Calculated properties

ScSiSe3 (space group R-3, #148), +4.5% biaxial strain in the (0001) plane, other dimensions held by r2SCAN+D3(BJ) => strain energy 37.27 meV/atom, avg. in-plane stress (+ = tension) 5.141 GPa
ordered Hf0.25Zr0.25Ti0.5Se2, ultrathin sheet, +1% uniaxial strain in its plane, at right angles to a shortest lattice vector by PET-OMAD-S (machine-learned potential) => strain energy 0.739 meV/atom, uniaxial membrane stress (negative in compression) 0.601 N/m
Cd5Zn2Se2Te5 (space group R3m), +2.4% uniaxial strain along [0001] by DFT (r2SCAN) => strain energy 3.344 meV/atom, longitudinal stress in uniaxial tension (+) or compression (−) 1.507 GPa
AgZnIn2 (space group R-3m, #166), +2.4% biaxial strain in the (0001) plane by hybrid DFT (HSE06) => strain energy 7.693 meV/atom, avg. in-plane stress (+ = tension) 2.163 GPa
MgCu7S5Se3 (space group P3m1), +1.5% biaxial strain in the (0001) plane, other dimensions held by PET-MAD-S 1.6 (machine-learned potential) => strain energy 4.439 meV/atom, avg. in-plane stress (+ = tension) 2.426 GPa
Sb4Te3 (space group R-3m, #166), -2.25% biaxial strain in the (0001) plane, other dimensions held by rev-vdW-DF2 => strain energy 11.07 meV/atom, avg. in-plane stress (+ = tension) -2.530 GPa
CuCr4AlSe8 (space group F-43m, #216), +1% uniaxial strain along [110] by PET-OMat-S (machine-learned potential) => strain energy 0.591 meV/atom, longitudinal stress in uniaxial tension (+) or compression (−) 0.859 GPa
Sr2Zn3Ga4Pb (space group P-4m2, #115), -0.8% uniaxial strain along [110] by PET-MAD-S 1.6 (machine-learned potential) => strain energy 0.312 meV/atom, longitudinal stress in uniaxial tension (+) or compression (−) -0.562 GPa